{"formula": "monoclinic ZrO2", "sg": "P21/c", "case": "Si on Zr's site, charge 0", "xc": "DFT (r2SCAN)", "Bader charge on a single O atom at 3.2 Å from the defect centre [e]": -1.36, "Bader charge on a single Zr atom at 3.4 Å from the defect centre [e]": 2.66, "Bader charge on a single O atom at 3.5 Å from the defect centre [e]": -1.31, "average Bader charge of 2 Zr atoms 3.5 Å from the defect center [e]": 2.67, "Bader charge on a single O atom at 3.7 Å from the defect centre [e]": -1.36, "Bader charge on a single Zr atom at 3.9 Å from the defect centre [e]": 2.67}
{"formula": "α-cristobalite SiO2(101) with 4.9 single silanols per nm²", "case": "surface O atom (bonded to H and Si, and to Al of the adsorbate; donating an H bond to O; level with the adsorbate-free surface's top heavy atom) beside the adsorbed product of the step O-AlMe(OiPr)* + O3 → O-Al(OiPr)(CH2-OOOH)* (earlier: AlMe2(OiPr) monomer binds at O-H and loses Me as CH4), coverage 0.61 per nm²", "xc": "r2SCAN on r2SCAN+rVV10 geometries", "remark": "the product may have lower forms", "ground-state Bader charge of O [e]": -1.55, "Bader charge on O in the core-hole state, including the charge of the hole [e]": -0.90}
{"formula": "alpha-Al2O3", "sg": "R-3c", "case": "Si on Al's site next to a vacancy of O, charge -1", "xc": "DFT (r2SCAN)", "average Bader charge of 2 O atoms 2.0 Å from the defect center [e]": -1.67, "Bader charge on a single Al atom at 2.3 Å from the defect centre [e]": 2.44, "average Bader charge of 2 O atoms 2.5 Å from the defect center [e]": -1.64, "Bader charge on a single Al atom at 2.5 Å from the defect centre [e]": 2.37, "Bader charge on a single Al atom at 2.8 Å from the defect centre [e]": 2.49, "Bader charge on a single O atom at 2.9 Å from the defect centre [e]": -1.70}
{"formula": "monoclinic HfO2", "sg": "P2_1/c, no. 14", "case": "S substitutional on O paired with interstitial O, charge -2, on the O site with 3 Hf at 2.04 to 2.14 Å, atom: O with 3 Hf at 2.10 to 2.18 Å, 4 O at 2.35 to 2.62 Å and 1 S at 2.70 Å, part of the defect", "xc": "DFT (r2SCAN)", "ground-state Bader charge of O [e]": -1.29}
{"formula": "InGaZnO4", "sg": "P2/m, no. 10", "case": "N substitutional on O paired with a Si substitutional on Ga, Ga and Zn ordered in rows, charge +2, on the O site with 2 Ga at 1.90 Å and 2 Zn at 1.99 to 2.34 Å, atom: O with 1 N at 1.59 Å, 1 Si at 1.82 Å and 1 In at 2.24 Å, 1.6 Å from the defect", "xc": "DFT (r2SCAN)", "ground-state Bader charge of O [e]": -1.00, "O Bader charge variation ΔQ with respect to the perfect lattice [e]": 0.30}
{"formula": "Si0.5Ge0.5(100), with OH on each dimer's Si and H on its Ge, on alternate sides of the row", "case": "O atom (bonded to Mo; one of 2 alike) of intact adsorbed MoO2Cl2, coverage 0.82 per nm²", "xc": "r2SCAN on r2SCAN+rVV10 geometries", "remark": "one random arrangement of the alloy; at best metastable, as a reacted form is lower", "ground-state Bader charge of O [e]": -0.73, "max–min spread in initial-state O 1s chemical shifts among like atoms [eV]": 0.11}